Q: What does r2SCAN give for a neutral Cu vacancy in CoCu2Al (R-3m) (36-atom cell, from the pure elements) (remark: doubtful: it includes the strain energy of another functional's geometry)?
A: The formation energy is 1.19 eV.

Q: What does PBE+D3(BJ) give for P substituting for S in ordered WS0.5Se1.5 (P-3m1, #164) (25% P doping)?
A: The theoretical occupied-unoccupied gap is 0.000 eV.

Q: What does PBEsol give for the (100) face of ordered W0.5Mo0.5Si2 (C2/m, #12) (15.6 Å thick film)?
A: The DOS near EF (about ±0.2 eV) is 0.309 states/eV per atom.

Q: What does PBE+D3(BJ) give for a sheet of ordered Hf0.5Zr0.5STe (Pm, #6) (1 ML)?
A: The cleavage energy is 0.44 J m⁻².

Q: What does r2SCAN+D3(BJ) give for 2H-SnS2 (P-3m1)?
A: The theoretical smallest valence-to-conduction band gap at the same k-point is 2.170 eV.
In experiments on SnS2 (P-3m1), the smallest direct gap is 2.88 eV (CdI2 type, single crystal, forbidden direct transitions, optical absorption).

Q: What does PBEsol give for the (110) surface of Fe3Sn (Fm-3m) (6.3 Å film)?
A: The DOS near EF (about ±0.2 eV) is 0.964 states/eV per atom, the spin polarization near the Fermi level is -43.63 % and the largest atomic spin magnetic moment is 2.538 μB.

Task: estimate the PBE result for Ga2CO (P3m1, #156).
Answer: cell parameter a 3.338 Å and c 5.318 Å

Q: What does r2SCAN+rVV10 give for a sheet of manganese phosphorus trisulfide (C2/m, #12) (1 ML) (remark: not the ground state)?
A: The formation enthalpy is -0.68 eV atom⁻¹.

Task: estimate the WC result for the (010) face of TiNbSi2 (Cmmm, #65) (9.0 Å thick film).
Answer: work function 3.60 eV

Q: What does PBEsol give for Hf5ZrN6O3 (Cm, #8)?
A: The volume is 11.7 Å3/atom.

Q: What does r2SCAN give for ZnSiSb2 (R3m, #160)?
A: The DOS near EF (about ±0.4 eV) is 0.188 states/eV per atom.

Task: estimate the MACE-MPA-0+D3(BJ) (machine-learned potential) result for In2SeS (P-6m2).
Answer: VRH shear modulus G 16.06 GPa, VRH Young's modulus 40.35 GPa, elastic modulus C11 74.68 GPa, elastic modulus C12 29.50 GPa, elastic modulus C13 7.90 GPa and elastic modulus C33 34.90 GPa